Simulation summary

bare Pt(111), ordered monolayer of the sulfonic acid C4H10O3S (R-SO3H → RSO3* + ½ H2, R = butyl), 4.28 molecules per nm², 2 per cell by optB88-vdW on rev-vdW-DF2 geometries (remark: not checked against measurements; includes a rearrangement of the surface) -> reaction energy per molecule relative to the uncoated surface and gas-phase molecules (negative = favorable) -1.05 eV
wurtzite GaN (P63mc, no. 186), Fe_{Ga}–N_{i}, charge +2, spin 2, about C1 symmetry, nucleus: Ga with 4 N at 1.94 to 1.97 Å, 3.26 Å from the atom with the most spin by PBEsol on HSE06 geometries (remark: may be spin-contaminated; the sign means little, as η is near 1) -> ⁶⁹Ga quadrupolar coupling constant C_Q 6.68 MHz
Si–O bond cleavage in Si(OSiH3)F2-OSiH3 (a cluster model of SiO2) by OH⁻ in aqueous solution, no added explicit waters, c(etchant) = 1 mol dm⁻³, via an associative pathway by ωB97M-V/SMD//B3LYP-D4 (remark: this method missed its lab check; with so few waters the separated reactants lie too high, so the etchant seems too reactive) -> complexation free energy at 25 °C (reactant complex minus separated reactants) 17.7 kJ/mol, ΔG of TS1 for Si-O bond formation at 25 °C with respect to the separate reactants 37.2 kJ/mol, G_rel of the intermediate (adduct, 25 °C, separated reactants as reference) -109.8 kJ/mol, relative Gibbs energy of TS2 (Si-O cleavage and H transfer, 25 °C, separated reactants = 0) -38.1 kJ/mol, ΔG of the product complex vs. separated reactants (25 °C) -72.7 kJ/mol
2-atom Zn cluster on H-terminated Ru(0001), H in fcc sites at full monolayer coverage, most stable cluster geometry obtained, surface reaction not included by RPBE (remark: the same calculation in r2SCAN+rVV10 missed its lab check) -> energy per atom relative to the bulk metal 0.55 eV, binding energy per atom relative to free atoms (positive = bound) 0.19 eV
hexagonal La2O3, point defect Ti_{La}, charge 0, spin 1/2, about Cs symmetry, nucleus: La with 7 O at 2.37 to 2.79 Å, 3.95 Å from the atom with the most spin, mean of 2 alike by PBEsol on HSE06 geometries -> spin density integrated over the atom's Voronoi cell 0.010 electrons
clean Cu(111), surface Cu atom (bonded to 9 Cu, and to N of the adsorbate; 0.2 Å above the adsorbate-free surface's top heavy atom) beside intact adsorbed As(NMe2)3, at a coverage of 1.14/nm² by RPBE ΔSCF on r2SCAN+rVV10 geometries (remark: its lab check passed, but had no case like this) -> Cu 2p3/2 core-level binding energy (CLBE, Fermi-level reference, aligned to one measured peak) 932.50 eV, Cu 2p3/2 binding energy shift relative to the substrate peak -0.31 eV
2H-MoTe2, point defect Rh_{Mo} by DD-RSH-CAM (remark: unreliable, as a larger cell changes the relaxation energy greatly) -> Franck–Condon shift for hole capture at charge -1 0.13 eV, avg. phonon energy (h⁺ capture at q = -1) 14 meV
isolated Co adatom on Rh(111) covered with 0.25 ML of C by PBEsol (remark: the added element's arrangement is assumed) -> d_TS(ad–C), shortest, lowest-barrier hop 1.73 Å, saddle-point height over the outermost atom of the clean surface, lowest-energy hopping path 1.09 Å, Bader charge in the transition state (TS) of the easiest hop 0.50 e, unsigned Hirshfeld spin moment of the adatom in the transition state for the easiest hop 1.41 μB
dissociation of adsorbed Mo((CH3)3CN)2(N(CH3)2)2 into Mo((CH3)3CN)(N(CH3)2)2 and (CH3)3CN, both adsorbed, on molybdenum (321) precovered by 7.8 O atoms per square nanometre, periodic surface cell of 1.67 square nanometres by optB88-vdW//rev-vdW-DF2 (remark: the same calculation in rev-vdW-DF2 missed its lab check on clean surfaces' barriers) -> E_TS relative to the gas-phase reactant -2.45 eV
Si,Ti-codoped polar orthorhombic HfO2 (Pca2₁) with 6.25% Si and 6.25% Ti on the cation sites, 0 GPa, one Hf28Si2Ti2O64 quasirandom supercell, spatially uniform +P to −P switching, cross-plane oxygen motion through Pbcm by r2SCAN+rVV10 (remark: this method missed its lab check; the polar phase is strongly distorted; real films switch at far lower fields) -> homogeneous-switching coercive field from the path's steepest slope, forward 24.2 MV/cm, intrinsic E_c from the steepest slope of the path (backward) 23.2 MV/cm
amorphous Si3N4 bearing 4.3 NH2 groups and 4.3 NH groups per square nanometer, C atom (bonded to 2 H and 2 C; one of 2 alike) of intact adsorbed butanal, at a coverage of 0.86/nm² by HSE06 ΔSCF on r2SCAN+rVV10 geometries (remark: not checked against measurements; one small patch, and a learned potential made the glass; the surface is metastable, as it has a lower form; at best metastable, as a reacted form is lower) -> core-level C 1s binding-energy shift (relative to C bonded to 2 H and 2 C in gaseous butanal, a mean over 2 such atoms) -1.47 eV
the reaction Ir(CH2CHCHCH2)(Cp)* → Ir(CH2CHCHCH2)* + (Cp)* on Ir(111) precovered with 5.6 NH per nm², 1.61 nm² cell by RPBE//rev-vdW-DF2 (remark: the layer has a lower arrangement that the search missed; counts from the reactant's rearranged layer; the top may be too high, as its layer is in a higher form than the reactant's; the search may have missed a lower arrangement of the layer; DFT didn't follow the whole path) -> E_TS relative to the gas-phase reactant 3.24 eV
unpassivated GaP(110) surface, etch step *PH2 + *PH → *P + PH3(g) (PH3 forming from PH2 and a neighbouring PH; once the site has reacted with 3 HBr), lateral cell size: 1.25 nm² by RPBE//r2SCAN+rVV10 (remark: not checked against measurements; the initial surface may have a lower form; the product's form varies between like surfaces) -> E(TS) − E(adsorbed products) 0.84 eV
monoclinic O2Zr, Si_{Zr}–Sr_{Zr}, charge -2, atom: O with 1 Si at 1.61 Å, 1 Zr at 2.22 Å and 1 Sr at 2.43 Å, 1.6 Å from the defect by r2SCAN -> ground-state Bader charge of O -1.51 e, change in O Bader charge relative to the perfect crystal -0.21 e
monoclinic HfO2 (P21/c, no. 14), In_{Hf}–N_{O}, charge +1, spin 1/2, on the O site with 3 Hf at a mean 2.08 Å, about C1 symmetry, nucleus: O with 3 Hf at 2.05 to 2.11 Å, 2.7 Å from the atom with the most spin by HSE06 -> p-projected spin magnetization within the atom's PAW sphere 0.024 electrons
cleavage of Si2Cl6* into SiCl2SiCl3* + Cl* on a NbSi2(10-12) slab terminated by Si and pre-covered by 3.9 CH3O per nm², periodic surface cell of 1.53 square nanometres by harmonic transition-state theory on optB88-vdW//rev-vdW-DF2 (remark: the same calculation in rev-vdW-DF2 missed its lab check on clean surfaces' barriers; the surface itself rearranges; the layer rearranges into a higher form than its reference, and a lower one may exist; an adsorbed state may be short-lived; may be too fast, as any rise to the separated fragments isn't counted) -> lg(k_fwd/s⁻¹) at 200 °C 5.9, lg(k_fwd/s⁻¹) at 300 °C 7.1, lg(k_fwd/s⁻¹) at 400 °C 7.9